the gas-phase ion-pair formation e⁻ + WO2H → W(O)H⁺ + O⁻ + e⁻ by B2GP-PLYP-D3(BJ)//ωB97X-D3(BJ) (remark: not checked against measurements) → 0 K thermochemical threshold energy 13.95 eV
O_i defect in amorphous In-Ga oxide, cation ratio In:Ga = 3:1, charge -1, with O bonded to In at 2.19 Å, In at 2.31 Å, In at 2.31 Å, In at 2.51 Å by r2SCAN (remark: a learned potential made the glass) → net charge on that O (Bader partitioning) -1.01 e